First-principles data

Th$_{2}$Bi (I4/mmm, No. 139) / anisotropic Eliashberg theory in r2SCAN / superconducting temperature by anisotropic Eliashberg theory in r2SCAN: 0.0 K
NH4CdCl3 (Pnma) / r2SCAN+rVV10 / volume: 14.5 Å³ per atom